Simulation summary

NiCoPt (#156)
functional: HSE
density of states within about 0.2 eV of the Fermi energy: 0.384 states/eV per atom
spin polarization around the Fermi energy: -30.25 %
maximum local spin moment: 2.187 μB

Pb2Cd2SSe3 (Cm), at 1.5 GPa
functional: BEEF-vdW
directional harmonic mean hole mass ⟨1/m_h*⟩⁻¹: 0.479 m0